Computed values

1T-palladium diselenide [No. 164], neutral V_{Pd}, 27-atom supercell, Se-rich conditions; hybrid DFT (HSE06) (remark: doubtful: it includes the strain energy of another functional's geometry); formation energy 2.12 eV
rhombohedral Ga2In5As7 [No. 160], neutral V_{In} (site 2 of 5), 42-atom cell, chemical potentials of the pure elements; DFT (LDA) (remark: doubtful: it includes the strain energy of another functional's geometry); formation energy 3.42 eV
trigonal RhZr6Sb2 [No. 157], neutral V_{Zr} (13-fold site), 27-atom cell, chemical potentials of the pure elements; DFT (r2SCAN); formation energy 2.90 eV
monoclinic Cu4Au2Pt3 [No. 12], neutral Pt_{Cu} (next to 3 Au, 3 Cu and 6 Pt), 36-atom cell, chemical potentials of the pure elements; DFT (r2SCAN); formation energy 0.16 eV
CdZnO2 [Cmmm], neutral F interstitial, 32-atom cell, from the pure elements; SCAN (remark: doubtful: it includes the strain energy of another functional's geometry); formation energy -1.53 eV
tetragonal BiLa2Te [No. 141], neutral La_{i}, 32-atom cell, chemical potentials of the pure elements; rMS-RPBEl (remark: doubtful: it includes the strain energy of another functional's geometry); formation energy 3.68 eV
cubic Laves phase Ru2Pu, neutral Ru_{Pu}, 24-atom supercell, Ru-rich conditions; DFT-PBEsol (remark: doubtful); formation energy 1.84 eV
tetragonal Au4KFrP2 [No. 119], neutral P_{i}, 32-atom cell, chemical potentials of the pure elements; DFT-PBEsol; formation energy 1.72 eV
trigonal Sn3Ge2Si3 [No. 156], neutral Si_{Ge} (next to 4 Si), 32-atom cell, chemical potentials of the pure elements; hybrid DFT (HSE06) (remark: doubtful: it includes the strain energy of another functional's geometry); formation energy 0.10 eV
monoclinic potassium tetrafluoromanganate(III) (KMnF4) [No. 14], neutral O_{i}, 24-atom cell, chemical potentials of the pure elements; r2SCAN+rVV10 (remark: doubtful: it includes the strain energy of another functional's geometry); formation energy 2.45 eV
hexagonal Rh3Ti5 [No. 193], neutral V_{Ti} (8-fold site), 32-atom supercell, Ti-rich conditions; SCAN (remark: doubtful: it includes the strain energy of another functional's geometry); formation energy 1.40 eV
Ag2CrO2 [P-3m1], neutral O vacancy, 35-atom cell, from the pure elements; hybrid DFT (HSE06) (remark: doubtful: it includes the strain energy of another functional's geometry); formation energy 3.02 eV
tetragonal HZO (HfZrO4) [No. 109], neutral Zr_{Hf}, 24-atom cell, chemical potentials of the pure elements; MS-PBEl (remark: doubtful: it includes the strain energy of another functional's geometry); formation energy 0.15 eV
orthorhombic Nb3TaZr4N8 [No. 38], neutral V_{Nb} (site 1 of 3), 32-atom cell, chemical potentials of the pure elements; optPBE-vdW (remark: doubtful: it includes the strain energy of another functional's geometry); formation energy 1.76 eV
orthorhombic Zn2Fe2OTe3 [No. 17], neutral V_{O}, 32-atom cell, chemical potentials of the pure elements; BEEF-vdW (remark: doubtful: it includes the strain energy of another functional's geometry); formation energy 2.34 eV
hexagonal Ir3Sc5 [No. 193], neutral Sc_{Ir}, 32-atom supercell, Sc-rich conditions; r2SCAN+SOC (remark: doubtful: it includes the strain energy of another functional's geometry); formation energy 1.04 eV
monoclinic AlIn6P4As3 [No. 8], neutral As_{P} (site 4 of 4), 42-atom cell, chemical potentials of the pure elements; DFT-PBEsol; formation energy 0.13 eV
tetragonal Sn2HfGeO8 [No. 115], neutral V_{O} (next to 1 Hf and 2 Sn), 24-atom cell, chemical potentials of the pure elements; hybrid DFT (HSE06); formation energy 4.27 eV
orthorhombic Ni5Co4Mn3 [No. 38], neutral V_{Mn} (next to 6 Co and 6 Ni), 24-atom cell, chemical potentials of the pure elements; PET-OMat-S (machine-learned potential); formation energy 2.04 eV
WMo2CrN4 [P-6m2], neutral W vacancy, 32-atom cell, from the pure elements; hybrid DFT (HSE06) (remark: doubtful: it includes the strain energy of another functional's geometry); formation energy 1.68 eV
cubic PdSr2Ba6 [No. 225], neutral N_{i}, 36-atom cell, chemical potentials of the pure elements; DFT-PBEsol (remark: doubtful); formation energy -1.05 eV
La3Ru2Sn7 [P2/m], neutral Sn-on-Ru antisite, 24-atom cell, from the pure elements; DFT-PBEsol; formation energy 1.29 eV
tetragonal Ga4Ir3RuY2 [No. 115], neutral Ir_{Ga} (site 1 of 3), 30-atom cell, chemical potentials of the pure elements; PET-OMAD-S (machine-learned potential); formation energy 1.57 eV
cubic SnCu4Sb [No. 216], neutral Sn_{Sb}, 24-atom cell, chemical potentials of the pure elements; PET-OMat-S (machine-learned potential); formation energy -0.21 eV